First-principles data

With PBEsol+DMFT, we obtain for V2TiS4Se2 (space group P3m1) a largest long-lived d-shell local moment in the paramagnetic state of 0.546 μ_B, a maximum equal-time d-shell moment of 1.834 μ_B and a quasiparticle mass renormalization of 1.526.
With PBEsol+DMFT, we obtain for SnV2S5Te (space group P3m1) (+0.5% biaxial strain in the (0001) plane) a largest long-lived d-shell local moment in the paramagnetic state of 0.670 μ_B, a maximum equal-time d-shell moment of 1.912 μ_B and a quasiparticle mass renormalization of 1.618.
Calculations on Ca₃TaTi₂O₉ (space group P3̄m1, #164) with PBEsol+DMFT yield a largest long-lived d-shell local moment in the paramagnetic state of 0.152 μ_B, a maximum equal-time d-shell moment of 1.250 μ_B and a quasiparticle mass renormalization of 1.225.
Calculations on RhCoNi₂Pt₂ (space group Cm, #8) with PBEsol+DMFT yield a largest long-lived d-shell local moment in the paramagnetic state of 1.428 μ_B, a maximum equal-time d-shell moment of 1.849 μ_B and a quasiparticle mass renormalization of 2.289.
Calculations on VFePdNi (space group P2/m, #10) with PBEsol+DMFT yield a largest long-lived d-shell local moment in the paramagnetic state of 1.898 μ_B and a maximum equal-time d-shell moment of 2.416 μ_B.
With PBEsol+DMFT, we obtain for Mn₅Pt₄Au (space group P4/mmm, #123) (remark: not the ground state) a largest long-lived d-shell local moment in the paramagnetic state of 3.989 μ_B and a maximum equal-time d-shell moment of 4.084 μ_B.
With PBEsol+DMFT, we obtain for TiFe₅B₂ (space group Immm, #71) (lattice parameters set to HfFe₅B₂ values) a largest long-lived d-shell local moment in the paramagnetic state of 1.527 μ_B and a maximum equal-time d-shell moment of 2.195 μ_B.
Calculations on C11b Cr2Al (space group I4/mmm) with PBEsol+DMFT yield a largest long-lived d-shell local moment in the paramagnetic state of 0.275 μ_B, a maximum equal-time d-shell moment of 1.950 μ_B and a quasiparticle mass renormalization of 1.330.
Calculations on Ti₃SbO₂ (space group P3̄m1, #164) with PBEsol+DMFT yield a largest long-lived d-shell local moment in the paramagnetic state of 0.309 μ_B, a maximum equal-time d-shell moment of 1.621 μ_B and a quasiparticle mass renormalization of 1.377.
Calculations on Mn₂S₃ (space group R3̄c, #167) ((0001)-plane biaxial strain: -1%) with PBEsol+DMFT yield a largest long-lived d-shell local moment in the paramagnetic state of 2.084 μ_B and a maximum equal-time d-shell moment of 2.659 μ_B.
Calculations on MnCo₂Ni (space group I4̄m2, #119) (lattice parameters set to WCo₂Ni values) with PBEsol+DMFT yield a largest long-lived d-shell local moment in the paramagnetic state of 3.227 μ_B and a maximum equal-time d-shell moment of 3.476 μ_B.
Calculations on CrTi₅ZrN₇ (space group R3m, #160) with PBEsol+DMFT yield a largest long-lived d-shell local moment in the paramagnetic state of 1.917 μ_B and a maximum equal-time d-shell moment of 2.445 μ_B.
Calculations on AuMnS₂ (space group C2/c, #15) (lattice parameters set to AuCoS₂ values) with PBEsol+DMFT yield a largest long-lived d-shell local moment in the paramagnetic state of 2.207 μ_B and a maximum equal-time d-shell moment of 2.643 μ_B.
Calculations on Na5Co2S4Br (space group I4mm) with PBEsol+DMFT yield a largest long-lived d-shell local moment in the paramagnetic state of 2.754 μ_B and a maximum equal-time d-shell moment of 2.804 μ_B.
Calculations on IrCo₃Ag (space group R3m, #160) with PBEsol+DMFT yield a largest long-lived d-shell local moment in the paramagnetic state of 1.101 μ_B, a maximum equal-time d-shell moment of 1.718 μ_B and a quasiparticle mass renormalization of 2.465.
With PBEsol+DMFT, we obtain for MgCrF5 (space group C2/c) (on the lattice of MnCrF5) a largest long-lived d-shell local moment in the paramagnetic state of 2.946 μ_B and a maximum equal-time d-shell moment of 3.023 μ_B.